Calculations on Ca2Hf3O8 (space group Pm) with r²SCAN yield a net magnetization of 0.00 μB per atom.
With r²SCAN, we obtain for BeP2N4 (space group Fd-3m) a calculated density of 3.98 g/cm3, a formation energy ΔEcp relative to the most competing phases of 259 meV per atom and an energy of cohesion of 4.84 eV/atom.